Calculated properties

1. orthorhombic BaCaGa₄O₈ [Imm2], neutral Ca monovacancy, Ca-rich limit: r²SCAN total moment difference (final − initial) 0.0 μB
2. orthorhombic AlSiP₃ [Pnma], neutral Si monovacancy, Si-rich limit: r²SCAN (remark: ends as P on Si's site beside a vacancy of P) total moment difference (final − initial) 0.0 μB